With r2SCAN, we obtain for LiSiB (space group P63mc) a net magnetization of 0.00 μB/atom.

Calculations on the La₃Ge(201) surface (space group P4₂/n, #86) with PBEsol yield a γ_surf of 0.96 J/m^2.

With r2SCAN, we obtain for MnFeAl (space group P63/mmc) a volume of 13.4 Å³/atom.

With r2SCAN, we obtain for Co₂Sc₃Si₃ (space group Cmcm, #63) a calculated density of 4.49 g cm⁻³, an E_compound − E_competing phases of 5 meV atom⁻¹, a cohesive energy E_c of 5.25 eV/atom and a N(E_F) of 0.40 per eV per atom.